{"formula": "PdV2", "sg": "Fd-3m, #227", "case": "Co_{Pd}, 1 in every 8 substituted", "xc": "r2SCAN", "mean density of states in a window of roughly ±0.4 eV centred on E_F [states/eV per atom]": 0.859, "spin polarization P close to the Fermi level [%]": 1.49, "maximum local spin moment [μ_B]": 1.834}
{"formula": "PtNi2", "sg": "C2/m", "case": "Pd substituting for Ni (next to 8 Ni and 4 Pt), 1 in 24", "xc": "BEEF-vdW", "mean density of states in a window of roughly ±0.4 eV centred on E_F [states/eV per atom]": 1.423, "spin polarization P close to the Fermi level [%]": -50.54, "total spin magnetic moment of the cell [μ_B]": 20.01, "maximum local spin moment [μ_B]": 0.730}
{"formula": "Pd3Au4Cu", "sg": "C2/m", "case": "neutral Cu vacancy, 32-atom cell", "xc": "HISS", "remark": "doubtful: the average over energy may be far from the value at the Fermi level itself, and can even change the other way", "mean density of states in a window of roughly ±0.4 eV centred on E_F [states/eV per atom]": 0.233}
{"formula": "BaAu11Zn", "sg": "C2/m", "xc": "HSE06", "mean density of states in a window of roughly ±0.4 eV centred on E_F [states/eV per atom]": 0.230}